GeSbSi6 (R3, No. 146) by PBEsol -> enthalpy of formation 0.19 eV/atom
AlAs2In2Sb (Imm2, No. 44) by PBEsol -> lowest zone-center optical phonon frequency (negative if imaginary) 43.94 cm⁻¹, mean phonon thermal conductivity κph at a temperature of 300 K 12.48 W/m·K, Tr(κL)/3 at room temperature with zero isotopic mass variance 12.53 W/m·K
Y2PbSnO6 (R-3), on the lattice of La2PbSnO6 by evGW@r2SCAN -> computed band-gap energy 4.32 eV
MoNTi (P4/nmm, No. 129) by LDA -> enthalpy of formation -1.36 eV/atom